Relaxed structures from a DFT study of the ligand transfer Cl* + HI → I* + HCl, which hands I to a top Mg atom (originally bonded to 5 Cl) on MgCl2(10-14)

They can include metastable forms and reference structures, such as a clean host or a free molecule. Learned potentials proposed many of the starting structures, and made any amorphous part.

A slab (Cl48HIMg24), relaxed in r2SCAN+rVV10 with the first 18 atoms held:
74
Lattice="13.0282 0 0 -5.1109 11.9838 0 0 0 25" pbc="T T F"
Cl 9.892 1.832 6.002
Cl 6.869 3.83 6.003
Cl 3.846 5.826 6.003
Cl 0.823 7.823 6.002
Cl -2.2 9.82 6
Cl 7.805 11.818 6
Cl 5.068 1.102 6.438
Cl 2.045 3.099 6.439
Cl -0.978 5.096 6.438
Cl 9.027 7.093 6.437
Cl 6.004 9.091 6.437
Cl 2.981 11.088 6.438
Mg 7.574 1.609 6.532
Mg 4.551 3.606 6.533
Mg 1.528 5.603 6.533
Mg -1.496 7.6 6.531
Mg 8.51 9.597 6.531
Mg 5.486 11.595 6.531
Mg 4.961 0.938 8.92
Mg 1.933 2.93 8.92
Mg -1.089 4.929 8.922
Mg 8.915 6.924 8.919
Mg 5.895 8.928 8.919
Mg 2.873 10.925 8.921
Cl 2.511 0.51 8.97
Cl 7.433 1.392 8.96
Cl -0.522 2.507 8.976
Cl 4.406 3.388 8.957
Cl 9.489 4.5 8.976
Cl 1.383 5.383 8.958
Cl 6.462 6.506 8.969
Cl -1.641 7.38 8.957
Cl 3.443 8.503 8.973
Cl 8.366 9.379 8.956
Cl 0.421 10.499 8.973
Cl 5.343 11.38 8.959
Cl 4.898 0.842 11.439
Cl 1.874 2.837 11.433
Cl 6.948 3.965 11.442
Cl -1.148 4.839 11.439
Cl 3.926 5.96 11.448
Cl 8.853 6.835 11.432
Cl 5.832 8.833 11.438
Cl -2.108 9.945 11.449
Cl 2.809 10.829 11.439
Cl 7.899 11.943 11.441
Mg 2.448 0.418 11.487
Cl 9.983 1.968 11.537
Mg -0.586 2.411 11.492
Mg 9.426 4.405 11.492
Mg 6.403 6.412 11.486
Cl 0.908 7.952 11.452
Mg 3.381 8.412 11.489
Mg 0.362 10.407 11.489
Mg 6.801 3.743 13.862
Mg 3.78 5.735 13.869
Mg 0.763 7.735 13.872
Mg -2.259 9.723 13.869
Mg 7.75 11.718 13.86
Cl 2.342 0.237 13.974
Mg 9.868 1.795 14.026
Cl -0.626 2.247 13.972
Cl 9.294 4.304 13.97
Cl 6.279 6.246 13.973
Cl 3.265 8.237 13.977
Cl 0.247 10.231 13.978
Cl 7.502 1.523 14.367
Cl 4.48 3.515 14.397
Cl 1.46 5.513 14.419
Cl -1.553 7.504 14.421
Cl 8.452 9.495 14.396
Cl 5.432 11.493 14.358
H 11.186 3.685 16.829
I 10.262 2.397 17.148

A slab (Cl48HIMg24), relaxed in r2SCAN+rVV10 with the first 18 atoms held:
74
Lattice="13.0282 0 0 -5.1109 11.9838 0 0 0 25" pbc="T T F"
Cl 9.892 1.832 6.002
Cl 6.869 3.83 6.003
Cl 3.846 5.826 6.003
Cl 0.823 7.823 6.002
Cl -2.2 9.82 6
Cl 7.805 11.818 6
Cl 5.068 1.102 6.438
Cl 2.045 3.099 6.439
Cl -0.978 5.096 6.438
Cl 9.027 7.093 6.437
Cl 6.004 9.091 6.437
Cl 2.981 11.088 6.438
Mg 7.574 1.609 6.532
Mg 4.551 3.606 6.533
Mg 1.528 5.603 6.533
Mg -1.496 7.6 6.531
Mg 8.51 9.597 6.531
Mg 5.486 11.595 6.531
Mg 4.961 0.936 8.919
Mg 1.932 2.929 8.919
Mg -1.09 4.929 8.922
Mg 8.916 6.924 8.919
Mg 5.895 8.928 8.919
Mg 2.873 10.925 8.921
Cl 2.509 0.509 8.968
Cl 7.433 1.391 8.959
Cl -0.523 2.506 8.977
Cl 4.406 3.387 8.957
Cl 9.489 4.5 8.979
Cl 1.382 5.382 8.958
Cl 6.463 6.507 8.97
Cl -1.641 7.38 8.957
Cl 3.443 8.503 8.971
Cl 8.366 9.378 8.956
Cl 0.421 10.498 8.971
Cl 5.343 11.38 8.959
Cl 4.897 0.841 11.436
Cl 1.875 2.836 11.431
Cl 6.951 3.967 11.433
Cl -1.149 4.84 11.441
Cl 3.926 5.958 11.443
Cl 8.853 6.834 11.436
Cl 0.907 7.951 11.446
Cl 5.83 8.833 11.439
Cl -2.11 9.945 11.444
Cl 2.809 10.827 11.439
Cl 7.897 11.94 11.441
Mg 2.447 0.416 11.485
Cl 9.983 1.968 11.537
Mg -0.585 2.411 11.494
Mg 9.427 4.405 11.498
Mg 6.402 6.413 11.486
Mg 3.379 8.41 11.487
Mg 0.361 10.406 11.489
Mg 6.79 3.728 13.848
Mg 3.774 5.729 13.863
Mg 0.758 7.725 13.866
Mg -2.26 9.72 13.865
Mg 7.755 11.728 13.861
Cl 2.345 0.237 13.97
Mg 9.864 1.794 14.025
Cl -0.628 2.248 13.966
Cl 9.284 4.294 13.988
Cl 6.273 6.237 13.971
Cl 3.261 8.232 13.975
Cl 0.245 10.226 13.976
Cl 7.49 1.501 14.305
Cl 4.473 3.507 14.39
Cl 1.456 5.505 14.407
Cl -1.56 7.5 14.408
Cl 8.45 9.502 14.399
Cl 5.444 11.501 14.408
I 10.174 2.412 17.142
H 10.065 0.856 17.559

A slab (Cl47IMg24), relaxed in r2SCAN+rVV10 with the first 18 atoms held:
72
Lattice="13.0282 0 0 -5.1109 11.9838 0 0 0 25" pbc="T T F"
Cl 9.892 1.832 6.002
Cl 6.869 3.83 6.003
Cl 3.846 5.826 6.003
Cl 0.823 7.823 6.002
Cl -2.2 9.82 6
Cl 7.805 11.818 6
Cl 5.068 1.102 6.438
Cl 2.045 3.099 6.439
Cl -0.978 5.096 6.438
Cl 9.027 7.093 6.437
Cl 6.004 9.091 6.437
Cl 2.981 11.088 6.438
Mg 7.574 1.609 6.532
Mg 4.551 3.606 6.533
Mg 1.528 5.603 6.533
Mg -1.496 7.6 6.531
Mg 8.51 9.597 6.531
Mg 5.486 11.595 6.531
Mg 4.958 0.936 8.92
Mg 1.93 2.926 8.923
Mg -1.092 4.923 8.923
Mg 8.918 6.928 8.919
Mg 5.897 8.93 8.917
Mg 2.875 10.927 8.917
Cl 2.505 0.507 8.979
Cl 7.432 1.393 8.958
Cl -0.524 2.497 8.988
Cl 4.403 3.385 8.958
Cl 9.486 4.502 8.979
Cl 1.379 5.377 8.959
Cl 6.467 6.51 8.966
Cl -1.64 7.378 8.957
Cl 3.445 8.504 8.96
Cl 8.368 9.382 8.957
Cl 0.425 10.502 8.966
Cl 5.347 11.383 8.958
Cl 4.905 0.844 11.436
Cl 1.871 2.833 11.441
Cl 6.953 3.977 11.444
Cl -1.154 4.831 11.441
Cl 3.932 5.954 11.425
Cl 8.854 6.843 11.436
Cl 0.907 7.951 11.425
Cl 5.825 8.837 11.434
Cl -2.096 9.955 11.444
Cl 2.816 10.824 11.434
Mg 2.453 0.418 11.499
Cl 9.963 1.962 11.507
Mg -0.586 2.403 11.509
Mg 9.424 4.42 11.499
Mg 6.402 6.423 11.482
Mg 3.375 8.399 11.473
Mg 0.37 10.407 11.482
Cl 7.898 11.934 11.507
Mg 3.756 5.722 13.847
Mg 0.762 7.698 13.846
Mg 9.79 1.837 13.95
Mg 6.77 3.785 13.866
Mg -2.202 9.711 13.865
Mg 7.849 11.725 13.95
Cl 2.39 0.251 13.998
Cl -0.689 2.246 13.976
Cl 9.296 4.297 13.998
Cl 6.262 6.263 13.968
Cl 3.246 8.204 13.959
Cl 0.278 10.216 13.968
Cl 7.44 1.571 14.348
Cl 1.44 5.47 14.349
Cl 8.526 9.459 14.348
Cl 4.457 3.518 14.386
Cl -1.541 7.479 14.384
I 5.314 11.337 14.978
